Calculated properties

orthorhombic Nd2Te5 [No. 63] | r2SCAN+rVV10 | G-modulus 25.9 GPa | Young's modulus of elasticity 66.0 GPa | negative ratio of transverse to axial strain 0.27 | density ρ 7.08 g cm⁻³ | inverse volume compressibility 45.9 GPa | A^U 1.1